the H-transfer step from adsorbed CH3CHCH2 to the Co(0001) surface, CH3CHCH2* → CH3CHCH* + H* was studied in RPBE//rev-vdW-DF2, where its intrinsic activation energy of the surface step, from the adsorbed reactant equals 0.58 eV and its Ea,app (from the gas-phase reactant) equals 0.51 eV. ZrO2 (polar orthorhombic, Pca2_1) co-doped with Y on 6.25% and Gd on 6.25% of cation sites, with charge-compensating vacancies on 3.12% of the O sublattice (σ = 0, single SQS configuration, Zr28Y2Gd2O62) was studied in r2SCAN+rVV10 (remark: a more distorted form of the stress-free polar phase is lower), where its cell volume divided by the number of cation sites equals 34.83 Å³ and its mean anion polar displacement (fluorite reference) equals 0.239 Å. The reaction Al-O + H2S → Al-SH + H-O of one molecule with one Al-O bond in amorphous Al2O3 network (representative scissile bond of 1.75 Å, attacked Al center 4-fold coordinated by O, departing O 3-fold by Al, angled 123° and 132° from that bond) was studied in PBE0-D3(BJ) on r2SCAN+rVV10 geometries (remark: a learned potential made the glass), where its calculated Γ-point band gap of the cell before the molecule is introduced equals 6.23 eV and its calculated Γ-point band gap of the supercell in the pre-reaction complex equals 5.91 eV. Within r2SCAN + harmonic transition-state theory, Si DB with Si_2O backbonding near the interface of HfO2/SiO2/Si(001) (0.5 Å into the Si from interface 4, the lower (001) face of Si against SiO2, total charge 0, reaction: Si-H + H2S → Si-SH + H2) (remark: one path at one site in one model; only H's modes are counted; no tunnelling; not checked against measurements) is found to have a ratio of forward rate constants for H and D, kf(H)/kf(D), at 125 °C of 2.2 and a ratio of forward rate constants for H and D, kf(H)/kf(D), at 400 °C of 1.6. the Br⁻ + SiHCl2 dissociation channel of isolated SiHCl2Br⁻ was studied in ωB97M-V//ωB97X-D3(BJ) (remark: not checked against measurements), where its ΔE_diss(0 K) equals 1.37 eV. CH3CH2CH2* on ScSi(010) (Sc/Si termination, cell with c < a < b) was studied in rev-vdW-DF2 (remark: the program warned about an electronic state), where its smallest bond length between C of the adsorbate and Sc of the surface equals 2.33 Å, its smallest bond length between H of the adsorbate and Sc of the surface equals 2.27 Å and its r_max(C–C), adsorbate-internal bonds equals 1.53 Å. Within HSE06-D3(BJ)//r2SCAN+rVV10, the etch step (*O)2GeF2 + H2O(g) → (*O)GeF2(OH) + *OH (H2O breaking the Ge-O back bond; once the site has reacted with 1 HF; Ge in place of the reacting Si atom) on SiO2(101) surface in the α-cristobalite phase with a silanol number of 4.9 OH/nm² (single silanols) (1.63 nm² surface cell) (remark: r2SCAN+rVV10 missed its lab check on barriers) is found to have a barrier height ΔE‡ above the adsorbed pre-reaction complex of 0.67 eV, a saddle-point energy relative to the separated-reactant asymptote of 0.23 eV, a reverse activation barrier of 0.24 eV and an effective barrier (largest energy rise from an earlier to a later state along the pathway) of 0.67 eV. Within RPBE//r2SCAN+rVV10, the reaction Hf(CH3)3* + F* → Hf vacancy + HfF(CH3)3(g) at a top Hf atom (originally bonded to 6 F) on amorphous HfF4 (1.39 nm² cell) (remark: not checked against measurements; one site of one small amorphous model) is found to have an E_des(etch product) of 0.01 eV. Within scalar-relativistic ωB97M-V, an isolated neutral C–La atom pair (collision: head-on, energy: CM frame, electronic state: lowest found) (remark: not checked against measurements) is found to have a r_min at 1000 eV of 0.4387 Å and a r_min at 3000 eV of 0.2799 Å. Within rev-vdW-DF2, B in place of one Ti atom in the top plane of the Si/Ti-terminated C54-TiSi2(131) surface (lattice constants ordered a < b < c, boron displaced from the site upon relaxation) (remark: this method missed its lab check on pure metals; metastable, as the impurity lies lower away from the site) is found to have an E_form(B_Ti) with respect to BH3(g) − 3/2 H2(g) and solid Ti of 1.38 eV. Within r2SCAN meta-GGA, BaZnGe [P63/mmc] (r2SCAN structure) is found to have a ρλ along the a axis at constant λ of 57.0 ×10⁻¹⁶ Ω m², a product of bulk resistivity and electron mean free path for current along c, with constant mean free path of 137 ×10⁻¹⁶ Ω m² and a ρ0λ from the directionally averaged conductivity in the constant-mean-free-path approximation of 70.8 ×10⁻¹⁶ Ω m². Within PBE0-D3(BJ)//ωB97X-D3(BJ), the gas-phase dissociation IrO2Br → IrOBr + O (remark: not checked against measurements) is found to have a ΔE_diss(0 K) of 4.90 eV. The point defect W_Al in wurtzite aluminum nitride [P63mc] was studied in G0W0@r2SCAN + r2SCAN relaxation energies (remark: spin-orbit coupling matters here, and is left out; less sure for a partly filled d or f shell; the host's gap may be too narrow; not converged with the cell's size; not checked against measurements), where its acceptor ionization energy (−1/0) equals 5.07 eV. an isolated neutral Ti–Ag atom pair (energy: CM frame, scattering: classical, potential: repulsive part, state: lowest found) was studied in scalar-relativistic CCSD(T) (remark: not checked against measurements; less sure, as one determinant describes the pair poorly), where its transport cross section at 100 eV equals 4.04 Å², its transport cross section at 300 eV equals 2.50 Å², its transport cross section at 1000 eV equals 1.38 Å² and its transport cross section at 3000 eV equals 0.710 Å². Within RPBE//r2SCAN+rVV10, the etch step *SnF + HCl(g) → *SnF-Cl + H (on 1 F) (HCl splitting its H-Cl bond) on (110)-oriented rutile SnO2 whose fluorinated surface holds 4.7 terminal and 4.7 bridging F ligands per square nanometre (1.29 nm² surface cell) (remark: not checked against measurements; other bonds change too; sensitive to the slab's thickness; the product isn't quite the equation's) is found to have a reaction energy with the separated reactants as the zero of energy of 0.99 eV. Substitutional Pd on the Al sublattice paired with a single Al vacancy in PdAl [P213] was studied in RPBE (remark: the same calculation in r2SCAN missed its lab check on diffusion in compounds), where its barrier height for migration equals 1.04 eV and its Q (formation plus migration), stoichiometric crystal at 300 °C equals 3.83 eV. Si-Si bond cleavage in SiF3-SiH3 (a cluster model of silicon) by HF2⁻ in aqueous solution (associative pathway, 3 additional explicit waters, etchant concentration 1 mol/L) was studied in B3LYP-D4/C-PCM (remark: this method missed its lab check), where its free energy rise between the two structures that determine the ωB97M-V barrier (25 °C) equals 78.5 kJ mol⁻¹. the surface reaction TiHCl3_ads + H_ads → TiCl3_ads + H2_ads on Al-terminated Al3Ti(110) was studied in harmonic transition-state theory on r2SCAN+rVV10//rev-vdW-DF2 (remark: the same calculation in rev-vdW-DF2 missed its lab check on barriers; the saddle is only one stage's, and another may be higher; DFT didn't follow the whole path), where its log10 of the forward rate constant in s⁻¹ at 200 °C, per site at unit coverages equals 3.8, its log10 of the forward rate constant in s⁻¹ at 300 °C, per site at unit coverages equals 5.5 and its log10 of the forward rate constant in s⁻¹ at 400 °C, per site at unit coverages equals 6.7. an adlayer of dmap on Ni(111) (1.32 nm² cell, dmap: 1-dimethylamino-2-propoxide) was studied in optB88-vdW//rev-vdW-DF2 (remark: not checked against measurements), where its adsorbate formation energy, averaged over the adlayer at 0.8/nm², with respect to CH4(g), H2O(g), NH3(g) and H2(g) equals 2.85 eV, its adsorbate formation energy, averaged over the adlayer at 1.5/nm², with respect to CH4(g), H2O(g), NH3(g) and H2(g) equals 2.94 eV, its adsorbate formation energy, averaged over the adlayer at 2.3/nm², with respect to CH4(g), H2O(g), NH3(g) and H2(g) equals 3.08 eV, its adsorbate formation energy, averaged over the adlayer at 3.0/nm², with respect to CH4(g), H2O(g), NH3(g) and H2(g) equals 3.43 eV and its adsorbate formation energy, averaged over the adlayer at 3.8/nm², with respect to CH4(g), H2O(g), NH3(g) and H2(g) equals 3.65 eV. Within DFT (PBEsol), Ru_2 cluster on the clean m-HfO2(-111) surface (lowest-energy isomer identified, without surface reaction) (remark: the same calculation in r2SCAN+rVV10 missed its lab check; rests on an intact structure that is metastable against reacting with the surface) is found to have a binding energy per atom relative to isolated adatoms (positive = bound) of 0.82 eV and a single-atom removal energy, referenced to an isolated adatom on the surface of 1.64 eV. Within HSE06 hybrid DFT, wurtzite AlN co-doped with Zn (12.5% of cation sites) and Sn (12.5% of cation sites) (σ = 0, monodomain, single SQS configuration, Al36Zn6Sn6N48) (remark: not checked against measurements) is found to have a stiffness matrix element C11 of 356 GPa, a stiffness matrix element C12 of 132 GPa, a stiffness matrix element C13 of 104 GPa, a stiffness matrix element C33 of 341 GPa and a stiffness matrix element C44 of 101 GPa. Within HSE06 on r2SCAN geometries, heavily nitrogen-doped 4H-SiC (P6_3mc) with 1.56% carbon-site substitution (7.6×10²⁰ cm⁻³) (neutral dopants periodically arranged on quasi-cubic sites (4 Si neighbors, symmetry 3m), undoped lattice constants from r2SCAN, SOC omitted) (remark: not checked against measurements; another form is close in energy, and other methods may prefer it) is found to have an impurity scattering potential for electrons (rms matrix element times cell volume) at q = 1.18 Å⁻¹ and 0.00 eV from the conduction band edge of 120 eV Å³. the gas-phase insertion Al(CH3CH(CH3)O)(CH3)2 + SiCl2 → Al(CH3CH(CH3)O)(SiCl2CH3)(CH3) was studied in ωB97X-D3(BJ), where its r(Al–C) of the reacting bond in the first reactant equals 1.95 Å, its Mayer bond order of the reacting Al-C bond in the first reactant equals 1.08 and its Hirshfeld charge of Al in the first reactant equals 0.61 e. the gas-phase ion-pair formation e⁻ + AlCl(OSiMe3) → Al(OSiMe3)⁺ + Cl⁻ + e⁻ was studied in PBE0-D3(BJ)//ωB97X-D3(BJ) (remark: not checked against measurements), where its thermochemical reaction threshold ΔE(0 K) equals 8.01 eV. Within r2SCAN meta-GGA, an unsupported 1.09-nm-thick nanosheet with (110) faces, made of Ir (iridium) [Fm-3m] (8 atomic planes, ordered array of 9.5 N adatoms per nm² on the upper surface, at 300 K, current flow in the [001] direction) (remark: not checked against measurements; the adsorbed layer is unstable against desorbing as molecules; for the clean film: a lower magnetic state may have been missed; for the clean film: magnetic here, unlike the bulk, perhaps spuriously; for the clean film: functionals differ widely on its moments) is found to have a ballistic conductance normalised by that of the bare film for the same transport direction of 0.807. Within DFT (PBEsol), wurtzite ZnO co-doped with Li (16.7% of cation sites) and Al (16.7% of cation sites) (σ = 0, monodomain, single SQS configuration, Zn32Li8Al8O48) (remark: not checked against measurements) is found to have a piezoelectric coefficient e33 of 1.23 C/m2, a piezoelectric coefficient e31 of -0.53 C/m2, a piezoelectric coefficient e15 of -0.47 C/m2 and a thin-film piezoelectric stress constant e31,f (clamped) of -1.12 C/m2. Within ωB97M-V//ωB97X-D3(BJ), gaseous RhMeF⁻ (anion of: fluoro(methyl)rhodium) is found to have a lowest-energy spin multiplicity of 3. The etch step (*Ge)SiF3 + *Ge-F → *Ge + *Ge + SiF4(g) (SiF4 leaving, with a neighbour's F; once the site has reacted with 2 F2) on Si0.5Ge0.5(100)-(2×1), with one F on each dimer atom (initial bond lengths at one Si site: Si–F 1.56, 1.59, 1.59 Å, Si–Ge 2.36 Å, cell area 1.22 nm²) was studied in HSE06-D3(BJ)//r2SCAN+rVV10 (remark: not checked against measurements; one random arrangement of the alloy), where its ΔE to the adsorbed final state, prior to desorption equals -0.73 eV. initially clean Cu(110) after adsorption of 22.3 F atoms per nm² (0.72 nm² surface cell) was studied in rev-vdW-DF2//r2SCAN+rVV10 (remark: a rebuilt layer, which a real surface needn't reach; r2SCAN+rVV10 missed its lab check on level shifts), where its electron work function equals 6.66 eV and its ΔΦ relative to the unmodified surface equals 1.93 eV. Within r2SCAN + Boltzmann transport with a constant mean free path, SrPd3O4 [Pm-3n] (cell and coordinates from the r²SCAN meta-GGA) (remark: not checked against measurements; it has a gap, or nearly one, in some functional, so may be no metal) is found to have an orbital magnetoresistance with the field perpendicular to the current (three-axis average, field × mean free path = 100 T nm) of 4.1 %, an orbital magnetoresistance with the field perpendicular to the current (three-axis average, field × mean free path = 1000 T nm) of 140 %, a longitudinal Lorentz-force magnetoresistance Δρ/ρ0 (three-axis mean, B × mean free path = 100 T nm) of 1.4 % and a longitudinal Lorentz-force magnetoresistance Δρ/ρ0 (three-axis mean, B × mean free path = 1000 T nm) of 20 %. the transition state of the gas-phase silylation Mo(CH2CHCH2)Cp(CO)2 + Si2H6 → Mo(SiH3)Cp(CO)2 + SiH3CH2CHCH2 (singlet path) was studied in ωB97X-D3(BJ), where its Si-C distance (forming bond) equals 2.35 Å and its Mayer bond order between the bond-forming Si and C atoms equals 0.45. the gas-phase reaction HfCl3(OCH2CF3)⁻ → HfCl3⁻ + OCH2CF3 was studied in ωB97M-V//ωB97X-D3(BJ) (remark: not checked against measurements), where its ΔE_diss(0 K) equals 4.98 eV.